{"formula": "a-InGaZnO4 at a low density of 5.53 g/cm³", "case": "O atom (neighbours Ga at 1.83 Å (which has 4 O), Zn at 2.02 Å (4 O), In at 2.11 Å (5 O); 2.98 Å from the defect) at interstitial H (charge -1; as H on metal; nearest metals Ga at 1.5 Å, Ga at 2.5 Å, Zn at 2.8 Å, Ga at 3.3 Å and Ga at 3.4 Å)", "xc": "r²SCAN", "remark": "not checked against measurements; a learned potential made the glass; usually not the lowest form at this charge; includes a lasting rearrangement of the glass; without the cell's charged background, about 0.2 eV higher per unit of positive charge; with the core hole its sign may differ", "initial-state O 1s core-level shift (CLS) from the mean O binding energy in the defect-free film [eV]": 0.09, "initial-state O 1s core-level shift (CLS) from the same atom's binding energy in the pristine structure [eV]": -0.18}